Simulation summary

PBE run on BiAlO3 in I4/mcm, tetragonal finished: mean atomic volume = 11 Å^3/atom
revTPSS run on IrIn6Si2O8 in Fm-3m, cubic, -3.6% (001) biaxial strain, out-of-plane dimension fixed (remark: doubtful) finished: N(E) within ~0.4 eV of EF = 0.144 states/eV per atom
rSCAN run on CrCo2 in I4/mmm (remark: doubtful: it includes the strain energy of another functional's geometry) finished: E_form = 0.4 eV/atom
PBE run on PtNi3Si8 in P4/mmm, tetragonal finished: E_form = -0.3 eV/atom
PBEsol run on Au4Ge3Si3 in P-6m2, hexagonal finished: E_form = 0.2 eV/atom
rev-vdW-DF2 run on MgZnO2 in R-3m, rhombohedral, ε_biax = -1.5% in the (0001) plane finished: mean atomic volume = 10 Å^3/atom
PBE run on Cd2Zn6SeS5Te2 in Cmm2, orthorhombic, ε_biax = -1% in the (001) plane finished: electron effective mass m* = 0.11 m_0
PBE+U run on RbPdNiF5 in Imma finished: mean atomic volume = 16 Å^3/atom